Computed values

| compound | space group | case | theory | remark | result |
|---|---|---|---|---|---|
| Nb4PBr (110) | P4mm, No. 99 | 7.1 Å film | DFT (PBE) | - | vacuum work function 4.30 eV |
| niobium phosphide (NbP) | I41md, No. 109 | (110) surface plane, 7.0 Å film | DFT (PBEsol) | - | average nearest-neighbor distance 2.447 Å; slab thickness d between the centres of the outermost atoms 5.952 Å; shortest nearest-neighbor distance 2.376 Å |
| MoSi3C4 | P-43m, No. 215 | - | DFT (PBE) | not the ground state | formation energy 0.19 eV atom⁻¹ |
| AlGaNP | R3m | Se substituting for P, 1 in 7 | DFT (PBE) | doubtful: it includes the strain energy of another functional's geometry | substitution energy E_sub -0.35 eV |
| CuPt-ordered Ga2AsSb | R3m | Si substituting for Ga (next to 1 As and 3 Sb), 1 in 14 | DFT (r2SCAN) | doubtful | D(E) averaged from about 0.4 eV below to about 0.4 eV above EF 0.120 states/eV per atom |
| Cr2Cl3Br3 | R3 | sheet, 1 layer | rev-vdW-DF2 | - | energy of cleavage 0.22 J/m^2 |
| iron monoboride (FeB) | Pnma, No. 62 | (001) surface plane, 4.0 Å film | revPBE | - | D(E) averaged from about 0.2 eV below to about 0.2 eV above EF 0.379 states/eV per atom; spin polarisation in the vicinity of the Fermi level -34.24 %; maximum spin magnetic moment on a single atom 2.279 μ_B |
| SnPtSSe3 | P3m1, No. 156 | Pt(Se)^0 (site 3 of 3), 24-atom cell | DFT (r2SCAN) | - | D(E) averaged from about 0.4 eV below to about 0.4 eV above EF 0.105 states/eV per atom |